First-principles data

DFT-r2SCAN run on amorphous InGaZnO4 (cooled at 3 K/ps), In atom (bonded to 5 O; 3.98 Å from the defect) at an O vacancy holding one H (charge -1; as H on metal; the missing O was bonded to 2 In, 1 Ga and 1 Zn; nearest metals In at 1.3 Å, In at 2.1 Å, Ga at 2.3 Å, Zn at 2.7 Å and Ga at 3.4 Å) (remark: such values missed their lab check, which had only other elements; a learned potential made the glass; metals trap two of the electrons, and in HSE06 such forms are almost never as stable as charge +1) finished: ¹¹⁵In nuclear quadrupole coupling constant (C_Q) = 362 MHz, asymmetry parameter of the nuclear quadrupole interaction = 0.41